First-principles data

1. magnesium-doped GaP with a dopant concentration of 10^18.4 cm⁻³, annealed at 550 °C after growth at 950 °C, an anion share of 0.5 and a hydrogen partial pressure of 10^−1 bar: HSE (33% exact exchange) defect energies in mass action log10 of the holes per cm³ 18.29
2. 4H polytype of SiC containing 10^17.7 Al dopant atoms/cm³ after 1300 °C growth in a 10^−3 bar hydrogen ambient with anion share 1 followed by annealing at 1250 °C: HSE06 defect energies in mass action (remark: hydrogen from H2 or its compound with the anion, whichever gives it the lower chemical potential) log10 of the holes per cm³ 16.84, log10 of the solubility per cm³ 18.82, supersaturation -0.683 eV
3. Mg-doped GaAs (10^17.2 cm⁻³) grown at 520 °C with an anion share of 0.6: VASP (PBEsol with hybrid band edges) log10 of the holes per cm³ 17.17, log10 of the compensating charge per cm³ 12.52, supersaturation -0.115 eV
4. CuGaSe$_{2}$ containing 10^18.5 Li atoms/cm³, grown at 650 °C, anion richness 1 (0 = anion-poor, 1 = anion-rich) and copper share 1: VASP (PBEsol with hybrid band edges) log10 of the holes per cm³ 17.86, acceptor level 0.0408 eV, log10 of the compensating charge per cm³ 19.93, supersaturation -0.605 eV